Simulation summary

Calculations on YAgTe2 [P-421m, tetragonal] with r2SCAN+rVV10 with independent particles and HSE06's gap, at long wavelengths yield a zero-frequency birefringence at the independent-particle level of 0.096 and an independent-particle refractive index in the long-wavelength limit of 3.05. With DFT-r2SCAN, we obtain for Sc4AsS2 [Cmcm, orthorhombic] a K0 of 98 GPa. With DFT-HSE06, we obtain for Mg3MoN4 [Pmn21, orthorhombic] a HSE06 minimum same-k energy spacing from the lowest conduction band to the next near the conduction band minimum (up to 5 eV) of 0.01 eV. Calculations on CuRuO4 [Cmmm, orthorhombic] with DFT-r2SCAN yield a K0 of 205 GPa.